IrNb<sub>3</sub> in Pm-3n, Cr incorporated on the Nb sublattice (Cr<sub>Nb</sub>), 1/24 substitution by mBEEF (remark: doubtful) => net spin magnetisation per cell 1.413 μB
AsCaCu in P31m, Co incorporated on the Cu sublattice (Co<sub>Cu</sub>), 1/9 substitution by mBEEF => net spin magnetisation per cell 2 μB, largest on-site spin moment 1.803 μB
Ca<sub>3</sub>N<sub>3</sub>V in Cmcm, Cr incorporated on the vanadium sublattice (Cr<sub>V</sub>), 1/4 substitution by TASK => net spin magnetisation per cell 1 μB, largest on-site spin moment 1.129 μB
TlMo2O2Cl7 in Pmmn, neutral Cl vacancy (site 2 of 3), 24-atom cell by LDA => net spin magnetisation per cell 2.996 μB, largest on-site spin moment 0.689 μB
orthorhombic magnesium silicon nitride in Pna2<sub>1</sub>, Au incorporated on the Si sublattice (Au<sub>Si</sub>), 12.5% Au-doped by PBEsol => net spin magnetisation per cell 3 μB, largest on-site spin moment 0.635 μB
B-vanadium pentoxide, Hf incorporated on the vanadium sublattice (Hf<sub>V</sub>), 25% Hf-doped by r2SCAN+D3(BJ)-ATM => net spin magnetisation per cell 1 μB, largest on-site spin moment 0.489 μB
InGa3Te3Se in P3m1, Bi substituting for Se, 1 in 4 by rev-vdW-DF2 (remark: doubtful) => net spin magnetisation per cell 0.492 μB, largest on-site spin moment 0.034 μB
GaIn<sub>5</sub>P<sub>4</sub>Sb<sub>2</sub> in P3m1, neutral In-site vacancy (V<sub>In</sub>) (site 3 of 5), 36 atoms per supercell by r2SCAN+D3(BJ) (remark: doubtful) => net spin magnetisation per cell 0.333 μB, largest on-site spin moment 0.037 μB
cupric oxide in P4<sub>2</sub>/mmc, Cr incorporated on the Cu sublattice (Cr<sub>Cu</sub>), 1/16 substitution by HSE12s => net spin magnetisation per cell 3 μB, largest on-site spin moment 3.127 μB
double perovskite Ba<sub>2</sub>CoO<sub>6</sub>Re, neutral O-site vacancy (V<sub>O</sub>), 40 atoms per supercell by PBEsol (remark: not the ground state; doubtful) => net spin magnetisation per cell 6 μB, largest on-site spin moment 2.246 μB
MAX-phase V₂GaC, iron at the vanadium position, 6.25% Fe substitution by r2SCAN (remark: doubtful) => net spin magnetisation per cell 2.259 μB
PbClBr in Pnma, In substituting for Pb, 1 in 8 by EV93 => net spin magnetisation per cell 0.999 μB, largest on-site spin moment 0.420 μB
Ba2MnO3 in C2/c, Sr substituting for Ba (site 2 of 2), 1 in 8 by r2SCAN+rVV10 (remark: not the ground state) => net spin magnetisation per cell 20 μB, largest on-site spin moment 4.016 μB
CaF<sub>8</sub>Sr<sub>3</sub> in I4/mmm, Bi incorporated on the Ca sublattice (Bi<sub>Ca</sub>), 1/4 substitution by B3PW91 => net spin magnetisation per cell 1 μB, largest on-site spin moment 0.459 μB
CuCNS in P63mc, Ni substituting for Cu, 1 in 8 by PBEsol+SOC => net spin magnetisation per cell 0.923 μB, largest on-site spin moment 0.554 μB, largest magnitude of the atomic orbital moment μ<sub>L</sub> 0.110 μB
BCa<sub>2</sub>FN<sub>2</sub> in Pnma, Si incorporated on the B sublattice (Si<sub>B</sub>), 1/8 substitution by r2SCAN => net spin magnetisation per cell 1 μB, largest on-site spin moment 0.151 μB
B2 CuPd, Mo incorporated on the Pd sublattice (Mo<sub>Pd</sub>), 1/16 substitution by vdW-DF-C09 (remark: doubtful) => net spin magnetisation per cell 0.003 μB, largest on-site spin moment 0.002 μB
2H-SiC in P63mc, Rh substituting for Si, 1 in 36 by HLE17 (remark: doubtful) => net spin magnetisation per cell 1 μB, largest on-site spin moment 0.422 μB
2H-tungsten diselenide, Li incorporated on the W sublattice (Li<sub>W</sub>), 1/18 substitution by r2SCAN+D3(BJ) (remark: doubtful: the moment doesn't fit the electron count, so bands are partly filled on this k-mesh) => net spin magnetisation per cell 2 μB, largest on-site spin moment 0.167 μB
Ba<sub>3</sub>MoO<sub>9</sub>Y<sub>2</sub> in P-3m1, neutral Y-on-Ba antisite (Y<sub>Ba</sub>) (site 1 of 2), 30 atoms per supercell by TM => net spin magnetisation per cell 1.001 μB, largest on-site spin moment 0.387 μB
IInTe in C2/m, neutral Te-on-I antisite (Te<sub>I</sub>), 36 atoms per supercell by vdW-DF-cx => net spin magnetisation per cell 1 μB, largest on-site spin moment 0.711 μB
Bi<sub>2</sub>CaIn<sub>2</sub> in P6<sub>3</sub>/mmc, Ta incorporated on the Ca sublattice (Ta<sub>Ca</sub>), 1/6 substitution by WC (remark: doubtful: the moment doesn't fit the electron count, so bands are partly filled on this k-mesh) => net spin magnetisation per cell 1.222 μB, largest on-site spin moment 0.497 μB
Fr<sub>2</sub>O<sub>4</sub>TaTl in Imm2, neutral Ta-site vacancy (V<sub>Ta</sub>), 32 atoms per supercell by r2SCAN+D3(BJ)-ATM => net spin magnetisation per cell 5 μB, largest on-site spin moment 1.452 μB
two-layer pseudowollastonite (CaSiO3) in C2/c, In substituting for Ca (site 2 of 2), 1 in 6 by r2SCAN+rVV10 => net spin magnetisation per cell 1 μB, largest on-site spin moment 0.229 μB